Calculated properties

compound & case & method & remark & result \\
\hline
amorphous In-Zn mixed oxide with a molar In-to-Zn ratio of 1:5 & hydroxyl's O at interstitial H (charge -1; with two electrons trapped on metals) & DFT-r2SCAN & such values missed their lab check; a learned potential made the glass; most sites may ionize in a larger cell; some sites include a lasting rearrangement of the glass; most sites are probably less stable than at charge +1 & ¹⁷O NMR quadrupolar coupling magnitude abs(C_Q), averaged over 8 sites 5.17 MHz; ¹⁷O C_Q magnitude (min of 8 sites) 3.17 MHz; upper end of the range of ¹⁷O C_Q magnitudes across 8 sites 6.98 MHz; 1σ dispersion in the magnitude of C_Q (e²qQ/h) for ¹⁷O over 8 sites 1.42 MHz; ¹⁷O C_Q magnitude (mean of the 3 sites with 1 In and 2 Zn neighbors) 5.09 MHz; size of the quadrupole coupling C_Q of ¹⁷O (mean over the 3 sites where it's bonded to 3 Zn) 4.42 MHz \\
amorphous In-Zn mixed oxide with a molar In-to-Zn ratio of 1:1 & O atom (of those within 4 Å) whose 1s level changes most at interstitial H (charge -1) & DFT-r2SCAN & such values missed their lab check; a learned potential made the glass; some sites may ionize in a larger cell; some sites include a lasting rearrangement of the glass; most sites probably have a lower form & ¹⁷O C_Q magnitude (mean of the 3 sites with 3 In and 1 Zn neighbors) 2.82 MHz \\
a-InGaZnO (In:Ga:Zn = 4:2:3) & hydroxyl's O at interstitial H (charge -1; with two electrons trapped on metals) & LAK on r2SCAN geometries & such values missed their lab check; a learned potential made the glass; most sites may ionize in a larger cell; some sites include a lasting rearrangement of the glass; most sites are probably less stable than at charge +1 & ¹⁷O NMR quadrupolar coupling magnitude abs(C_Q), averaged over 23 sites 5.48 MHz; ¹⁷O C_Q magnitude (min of 23 sites) 2.81 MHz; upper end of the range of ¹⁷O C_Q magnitudes across 23 sites 6.89 MHz; 1σ dispersion in the magnitude of C_Q (e²qQ/h) for ¹⁷O over 23 sites 0.98 MHz; ¹⁷O C_Q magnitude (mean of the 3 sites with 1 Ga and 1 Zn neighbors) 5.58 MHz; size of the quadrupole coupling C_Q of ¹⁷O (mean over the 4 sites where it's bonded to 2 In) 5.93 MHz \\
amorphous In-Zn mixed oxide with a molar In-to-Zn ratio of 1:2 & O atom (of those within 4 Å) whose 1s level changes most at interstitial H (charge -1) & HSE06 on r2SCAN geometries & such values missed their lab check; a learned potential made the glass; some sites may ionize in a larger cell; some sites aren't minima in HSE06; some sites include a lasting rearrangement of the glass; most sites probably have a lower form & ¹⁷O NMR quadrupolar coupling magnitude abs(C_Q), averaged over 8 sites 2.89 MHz; ¹⁷O C_Q magnitude (min of 8 sites) 1.12 MHz; upper end of the range of ¹⁷O C_Q magnitudes across 8 sites 5.13 MHz; 1σ dispersion in the magnitude of C_Q (e²qQ/h) for ¹⁷O over 8 sites 1.25 MHz \\